First-principles data

r²SCAN run on ThSn₂(001) surface (space group Cmcm) finished: workfunction = 3.8 eV